DFT results

Task: estimate the rSCAN result for rhombohedral MgTiO3 (space group No. 155) (R32 configuration, 75% heteroatomic pairs) (remark: doubtful: it includes the strain energy of another functional's geometry).
Answer: energy relative to the R-3 order with 25% unlike pairs 52.87 meV/atom